First-principles data

## BiCu4O4 in P1
r2SCAN+rVV10 results
density: 7.74 g/cm³
energy above competing phases: 70 meV/atom
cohesive energy: 4.15 eV/atom
states at Fermi level: 0.09 per eV per atom

## GaSb3O6 in P-1, No. 2
r2SCAN+rVV10 results
energy of formation: -1.6 eV/atom